SrAu3 in R-3m, (11-20) surface, 4.7 Å film by r²SCAN → computed E_gap 0.00 eV
CoPtSi in F-43m by MS-B86bl → density of states N(E) averaged over approximately EF ± 0.2 eV 0.405 states/eV per atom, Fermi-surface average of vF 7.149 10⁵ m/s
MgY₄Zn₂Al (10-10) in R-3m, no. 166, t_film = 5.9 Å by r²SCAN → density of states N(E) averaged over approximately EF ± 0.2 eV 1.013 states/eV per atom
In₂S₃ in Pbam, no. 55 by HSEsol → computed largest eigenvalue gap in the neighborhood of the Fermi level 2.017 eV, computed energy gap between occupied and unoccupied states 2.017 eV; vs measured: In2S3 (I41/amd): band gap 2.1 eV
MgAgP in F-43m, (110) surface, 8.6 Å film by r²SCAN → surface energy γ 0.76 J m-2
NiIn₂GeO₆ in R3, no. 146, neutral nickel antisite on the germanium site, supercell of 40 atoms by EV93 → total spin moment ms of the cell 7.996 Bohr magnetons, max. atomic spin moment ms 1.612 Bohr magnetons
BaPdTe, thin film exposing the (110) face, ≈11-Å-thick layer with the outermost Ba substituted by Ca, indices in the ordered crystal's lattice basis by LDA → EA 3.39 eV
Mg2Pd3Si in R-3m, neutral Si vacancy, 24-atom cell by HSE06 → density of states N(E) averaged over approximately EF ± 0.4 eV 0.263 states/eV per atom